Simulation summary

gas-phase reaction SiH3(NC4H8) → SiH2 + pyrrolidine, NC4H8: pyrrolidino; transition-state theory on ωB97M(2)//PBE0-D3(BJ) (remark: not checked against measurements; the saddle lies below the separated products); log10[k∞(200 °C)/s⁻¹]: -17.7; log10[k∞(300 °C)/s⁻¹]: -12.2; log10[k∞(400 °C)/s⁻¹]: -8.4
gas-phase reaction ZnH2 → Zn + H2; transition-state theory on ωB97M(2)//PBE0-D3(BJ) (remark: not checked against measurements); log10[k∞(200 °C)/s⁻¹]: -23.3; log10[k∞(300 °C)/s⁻¹]: -16.7; log10[k∞(400 °C)/s⁻¹]: -12.1
the gas-phase reaction SiF3(NHtBu) → SiF3(NH2) + Me2C=CH2; transition-state theory on ωB97M-V//PBE0-D3(BJ) (remark: not checked against measurements); log10[k∞(200 °C)/s⁻¹]: -17.4; log10[k∞(300 °C)/s⁻¹]: -12.0; log10[k∞(400 °C)/s⁻¹]: -8.1
the gas-phase reaction SnH3(NMe2) → SnH2 + HNMe2; transition-state theory on r²SCAN-D4//PBE0-D3(BJ) (remark: not checked against measurements); log10[k∞(200 °C)/s⁻¹]: -4.8; log10[k∞(300 °C)/s⁻¹]: -1.6; log10[k∞(400 °C)/s⁻¹]: 0.6
gas-phase reaction SiMe3(NEtMe) → SiHMe3 + MeN=CHMe; transition-state theory on ωB97M(2)//PBE0-D3(BJ) (remark: not checked against measurements); log10[k∞(200 °C)/s⁻¹]: -23.2; log10[k∞(300 °C)/s⁻¹]: -16.8; log10[k∞(400 °C)/s⁻¹]: -12.3
gas-phase reaction GaMe2(NHMe) → GaHMe2 + HN=CH2; transition-state theory on CCSD(T)//PBE0-D3(BJ) (remark: not checked against measurements); log10[k∞(200 °C)/s⁻¹]: -5.8; log10[k∞(300 °C)/s⁻¹]: -2.5; log10[k∞(400 °C)/s⁻¹]: -0.2
gas-phase reaction GeH3(NCO) → GeH2 + HNCO; transition-state theory on ωB97M-V//PBE0-D3(BJ) (remark: not checked against measurements); log10[k∞(200 °C)/s⁻¹]: -14.3; log10[k∞(300 °C)/s⁻¹]: -9.4; log10[k∞(400 °C)/s⁻¹]: -6.0
the gas-phase reaction SiH3(NHtBu) → SiH3(NH2) + Me2C=CH2; transition-state theory on ωB97M(2)//PBE0-D3(BJ) (remark: not checked against measurements); log10[k∞(200 °C)/s⁻¹]: -19.5; log10[k∞(300 °C)/s⁻¹]: -13.6; log10[k∞(400 °C)/s⁻¹]: -9.5
gas-phase reaction SiCl3(O2CH) → SiHCl3 + CO2; transition-state theory on PBE0-D3(BJ) (remark: not checked against measurements); log10[k∞(200 °C)/s⁻¹]: -11.8; log10[k∞(300 °C)/s⁻¹]: -7.4; log10[k∞(400 °C)/s⁻¹]: -4.4
gas-phase reaction Ta(NtBu)(OiPr)3 → Ta(NtBu)H(OiPr)2 + Me2CO; transition-state theory on ωB97M-V//PBE0-D3(BJ) (remark: not checked against measurements; the saddle lies below the separated products); log10[k∞(200 °C)/s⁻¹]: -7.5; log10[k∞(300 °C)/s⁻¹]: -3.7; log10[k∞(400 °C)/s⁻¹]: -1.0
gas-phase reaction TiCl3(OEt) → TiCl3(OH) + C2H4; transition-state theory on CCSD(T)//PBE0-D3(BJ) (remark: not checked against measurements); log10[k∞(200 °C)/s⁻¹]: -12.3; log10[k∞(300 °C)/s⁻¹]: -7.7; log10[k∞(400 °C)/s⁻¹]: -4.5
the gas-phase reaction BH2(NMe2) → BH + HNMe2; transition-state theory on ωB97M(2)//PBE0-D3(BJ) (remark: not checked against measurements; the saddle lies below the separated products; the program warned about an electronic state); log10[k∞(200 °C)/s⁻¹]: -39.0; log10[k∞(300 °C)/s⁻¹]: -29.1; log10[k∞(400 °C)/s⁻¹]: -22.1
gas-phase reaction W(NEt2)5 → WH(NEt2)4 + EtN=CHMe; transition-state theory on ωB97M(2)//PBE0-D3(BJ) (remark: not checked against measurements); log10[k∞(200 °C)/s⁻¹]: -4.0; log10[k∞(300 °C)/s⁻¹]: -1.0; log10[k∞(400 °C)/s⁻¹]: 1.2
gas-phase reaction InH2(iPr) → InH + C3H8; transition-state theory on r²SCAN-D4//ωB97M-V (remark: not checked against measurements; a structure keeps a stray imaginary mode; a lower saddle may have been missed); log10[k∞(200 °C)/s⁻¹]: -9.0; log10[k∞(300 °C)/s⁻¹]: -5.1; log10[k∞(400 °C)/s⁻¹]: -2.4
gas-phase reaction Ge(NEtMe)4 → GeH(NEtMe)3 + MeN=CHMe; transition-state theory on PBE0-D3(BJ) (remark: not checked against measurements); log10[k∞(200 °C)/s⁻¹]: -17.8; log10[k∞(300 °C)/s⁻¹]: -12.3; log10[k∞(400 °C)/s⁻¹]: -8.4
gas-phase reaction Ba(NEt2)2 → BaH(NEt2) + EtN=CHMe; transition-state theory on r²SCAN-D4//PBE0-D3(BJ) (remark: not checked against measurements; the saddle lies below the separated products); log10[k∞(200 °C)/s⁻¹]: 2.2; log10[k∞(300 °C)/s⁻¹]: 4.7; log10[k∞(400 °C)/s⁻¹]: 6.0
gas-phase reaction InH2(SiMe3) → InH + SiHMe3; transition-state theory on r²SCAN-D4//PBE0-D3(BJ) (remark: not checked against measurements); log10[k∞(200 °C)/s⁻¹]: -0.8; log10[k∞(300 °C)/s⁻¹]: 1.5; log10[k∞(400 °C)/s⁻¹]: 3.1
gas-phase reaction Zr(nPr)(OMe)3 → ZrH(OMe)3 + propene; transition-state theory on ωB97M(2)//PBE0-D3(BJ) (remark: not checked against measurements); log10[k∞(200 °C)/s⁻¹]: -1.8; log10[k∞(300 °C)/s⁻¹]: 0.8; log10[k∞(400 °C)/s⁻¹]: 2.7
gas-phase reaction TiH(NEt2)3 → Ti(NEt2)2 + HNEt2; transition-state theory on ωB97M-V//PBE0-D3(BJ) (remark: not checked against measurements; the saddle lies below the separated products; unsure, as CCSD(T) disagrees; the program warned about an electronic state; the products need a change of spin); log10[k∞(200 °C)/s⁻¹]: -9.0; log10[k∞(300 °C)/s⁻¹]: -5.0; log10[k∞(400 °C)/s⁻¹]: -2.2
gas-phase reaction LuEt3 → LuHEt2 + C2H4; transition-state theory on r²SCAN-D4//PBE0-D3(BJ) (remark: not checked against measurements; the saddle lies below the separated products); log10[k∞(200 °C)/s⁻¹]: 4.3; log10[k∞(300 °C)/s⁻¹]: 5.8; log10[k∞(400 °C)/s⁻¹]: 6.9
the gas-phase reaction SeH(OMe) → Se + MeOH; transition-state theory on PBE0-D3(BJ) (remark: not checked against measurements; the products need a change of spin); log10[k∞(200 °C)/s⁻¹]: -5.5; log10[k∞(300 °C)/s⁻¹]: -2.2; log10[k∞(400 °C)/s⁻¹]: 0.0
gas-phase reaction Ti(tBu)(NMe2)3 → TiH(NMe2)3 + Me2C=CH2; transition-state theory on PBE0-D3(BJ) (remark: not checked against measurements); log10[k∞(200 °C)/s⁻¹]: -3.9; log10[k∞(300 °C)/s⁻¹]: -0.9; log10[k∞(400 °C)/s⁻¹]: 1.2
gas-phase reaction BiH2(NHtBu) → BiH2(NH2) + Me2C=CH2; transition-state theory on ωB97M-V//PBE0-D3(BJ) (remark: not checked against measurements); log10[k∞(200 °C)/s⁻¹]: -15.7; log10[k∞(300 °C)/s⁻¹]: -10.6; log10[k∞(400 °C)/s⁻¹]: -7.0
gas-phase reaction GaH2(vinyl) → GaH3 + C2H2; transition-state theory on ωB97M(2)//PBE0-D3(BJ) (remark: not checked against measurements); log10[k∞(200 °C)/s⁻¹]: -10.0; log10[k∞(300 °C)/s⁻¹]: -5.9; log10[k∞(400 °C)/s⁻¹]: -3.1